With r2SCAN+DMFT at 600 K with a fixed double counting, paramagnetic, with an assumed rate for phonons, we obtain for MnFe7 (Pmmm) a resistivity at 600 K by DMFT of 76 μΩ cm and a paramagnet's Seebeck coefficient at 600 K by DMFT of -1 μV/K.
Calculations on monoclinic ZnRuO₄ (P2/c, No. 13) with r2SCAN yield a free path beyond which half of the heat is carried at 300 K by the Boltzmann equation in r2SCAN of 17.1 nm and a share of the heat-carrying phonons' scattering that is by four-phonon collisions at 300 K by the Boltzmann equation in r2SCAN of 6.7 %.
Calculations on the (100) surface plane of orthorhombic K₂Zn₆O₇ (Pnnm, No. 58) with r2SCAN yield a surface energy of 0.78 J/m².
Calculations on CuZnW2O8 (P1) with r2SCAN+U yield a volume of 11.1 Å³ per atom.